DFT results

compound & case & functional & remark & result \\
\hline
Mo substituting for Ni at the Σ3 (112)[1-10] symmetric tilt grain boundary in CsCl-type NiAl & substituting on the most open Ni site, one solute atom per 0.80 nm² & DFT (r2SCAN) & not checked against measurements & segregation energy from a substitutional site in bulk NiAl (negative if bound) -0.32 eV \\
P substituting for Ni at the coincidence interface of NiAl(110) with N-terminated wurtzite AlN(000-1) & one solute atom per 0.93 nm², matched at 8:11 surface cells, rotated by 12.4°, AlN strained by 3.7% and -2.7% & DFT-PBEsol & not checked against measurements; an idealized interface, with no sites tried inside the AlN; the solute relaxes over 1 Å off that site & segregation energy from a substitutional site in bulk NiAl (negative if bound) (most stable site) -2.04 eV \\
Ru_Al substitutional defect at the coincidence-site interface of NiAl(110) and cubic (3C) SiC(111) with Si termination & 1 solute per 1.16 nm², 10:14 surface unit cell match, twist angle 10.9°, SiC strain 1.4% and -0.6% & DFT (r2SCAN) & not checked against measurements; an idealized interface, with no sites tried inside the SiC & segregation energy from a substitutional site in bulk NiAl (negative if bound) (most stable site) -0.82 eV \\